Simulation summary

compound	system	theory	remark	thermodynamic energy threshold E_thr at 0 K [eV]
gas-phase ion-pair formation e⁻ + Si(iPr)F3 → SiF3⁻ + iPr⁺ + e⁻	-	ωB97M-V//ωB97X-D3(BJ)	not checked against measurements	8.76
gas-phase dissociative ionization e⁻ + TiF4(NCMe) → TiF3(NCMe) + F⁺ + 2 e⁻	NCMe: acetonitrile	B2GP-PLYP-D3(BJ)//ωB97X-D3(BJ)	not checked against measurements	22.75
gas-phase dissociative ionization e⁻ + PbMe2 → PbMe + CH3⁺ + 2 e⁻	-	PBE0-D3(BJ)//ωB97X-D3(BJ)	not checked against measurements	11.83
gas-phase dissociative ionization e⁻ + MeOCH2CH2OMe → CH3OCH2CH2OCH2⁺ (rearranged) + H + 2 e⁻	parent molecule: 1,2-dimethoxyethane	CCSD(T)//ωB97X-D3(BJ)	-	10.24
H⁺ fragment ion production via e⁻ + BH2(AsH3) → BH(AsH3) + H⁺ + 2e⁻ in the gas phase	-	B2GP-PLYP-D3(BJ)//ωB97X-D3(BJ)	not checked against measurements; a ground state's spin is unsure; a species has a lower, rearranged form; the neutral has a lower form	17.81
gas-phase ion-pair formation e⁻ + Ru(CO)4(NCMe) → Ru(CO)4⁻ + MeCN⁺ + e⁻	NCMe: acetonitrile	PBE0-D3(BJ)//ωB97X-D3(BJ)	not checked against measurements	10.74
gas-phase dissociative ionization e⁻ + Mg(OH)(OiPr) → Mg(OH)⁺ + OiPr + 2 e⁻	-	ωB97M-V//ωB97X-D3(BJ)	not checked against measurements	11.46
gas-phase ion-pair dissociation e⁻ + C2H3Cl → CH2CCl⁺ + H⁻ + e⁻	parent molecule: chloroethylene	ωB97M-V//ωB97X-D3(BJ)	not checked against measurements	11.88
the gas-phase dissociative ionization e⁻ + TeH(NCO) → Te(NCO) + H⁺ + 2 e⁻	-	B2GP-PLYP-D3(BJ)//ωB97X-D3(BJ)	not checked against measurements	16.06
I⁺ fragment ion production via e⁻ + InOI → InO + I⁺ + 2e⁻ in the gas phase	-	CCSD(T)//ωB97X-D3(BJ)	not checked against measurements	12.51
the gas-phase dissociative electron attachment e⁻ + MoO2EtCl → MoO2Et⁻ (rearranged) + Cl	-	r2SCAN-D4//ωB97X-D3(BJ)	not checked against measurements	1.81
F⁺ fragment ion production via e⁻ + NiHF → NiH + F⁺ + 2e⁻ in the gas phase	-	r2SCAN-D4//ωB97X-D3(BJ)	not checked against measurements	22.07
dissociative electron capture by gaseous TeOBr to give TeO + Br⁻	-	B2GP-PLYP-D3(BJ)//ωB97X-D3(BJ)	not checked against measurements	-1.31
gas-phase dissociative electron attachment e⁻ + ZrEtCl → ZrCl + C2H5⁻	-	PBE0-D3(BJ)//ωB97X-D3(BJ)	not checked against measurements; a ground state's spin is unsure	3.28
gas-phase dissociative electron attachment e⁻ + NEt → H2CN + CH3⁻	parent molecule: ethylnitrene	CCSD(T)//ωB97X-D3(BJ)	not checked against measurements	0.84
the gas-phase dissociative ionization e⁻ + CF3CH2 → CF3CH + H⁺ + 2 e⁻	parent molecule: 2,2,2-trifluoroethyl radical	ωB97M-V//ωB97X-D3(BJ)	not checked against measurements	18.25